First-principles data

- CaSnGeO5 (C2/c): HSE06 computed least direct gap 4.53 eV
- Ta4NbC4 (I4/m): r2SCAN magnetic moment 0.00 μB per atom
- Cu16Cd7SnSi8S32 (Cm), (110) slab: r2SCAN surface energy 0.26 J/m²
- Hf6CO (P-31c): r²SCAN+rVV10 shear modulus 86 GPa, Young's modulus 217 GPa
- MnNi6Zn (P4/mmm), pair: Mn Zn: PET-OMATPES, in a cluster expansion on structures that the potential relaxed and DFT didn't (remark: not scaled to DFT) share of antisites at 1000 K by a learned potential's cluster expansion, scaled to DFT 50 %, ordering energy by a learned potential's cluster expansion, scaled to DFT -4 meV per atom
- Cu2HgSiTe3S (Cm): r2SCAN density 6.23 g/cm³, cohesive energy 3.05 eV/atom
- MgCdPo2 (R3m): HSE06 computed least direct gap 0.88 eV
- beta-In2S3, Zr-on-In substitution: a hydrogen-like model (on r²SCAN's band mass) (remark: a hydrogen-like estimate) defect's donor level by HSE06, below the conduction-band bottom 0.02 eV, defect's deepest level by HSE06, from the nearer band edge 0.02 eV
- Rh2Pd13 (P-1): PBEsol shear modulus 65 GPa, Young's modulus 178 GPa
- La3SbO (Pm-3m): r²SCAN+rVV10 bulk modulus 82 GPa
- Cu2HgSnTe2Se2 (Fmm2): HSE06 computed least direct gap 0.20 eV, computed band gap with spin-orbit coupling 0.05 eV
- CsSbSe2 (P2_1/c): r²SCAN+rVV10 formation energy -0.85 eV per atom
- CoPt15Se16 (Fmmm): r2SCAN (remark: the magnetic order is undecided) magnetic moment 0.03 μB per atom
- MgF2 (Pbca): r2SCAN shear modulus 52 GPa, Young's modulus 132 GPa; vs expt.: MgF2 (P42/mnm): shear modulus 54.7 GPa; MgF2 (tetragonal, P42/mnm): Young's modulus 138.5 GPa
- BeGa2GeN4 (I-42m), (111) slab: r2SCAN (remark: may be polar) surface energy 2.63 J/m²
- Ca2GaSbO6 (P21/c), (100) surface: r2SCAN surface energy 1.55 J/m²